Computed values

Cu4AgLi5 [#65], -2.25% uniaxial strain parallel to [100] by PBEsol -> V/N 13.3 A^3/atom
TiTaN2 [#36] by HSEsol -> V/N 9.9 A^3/atom